First-principles data

A free-standing 2D crystal of MoW3S4Se4 was studied in PET-OMat-S+D3(BJ) (machine-learned potential) (remark: doubtful: the cell and its end members may not have kept one structure), where its alloy formation energy referenced to the corresponding WSSe and MoSSe sheets equals -0.027 meV atom⁻¹.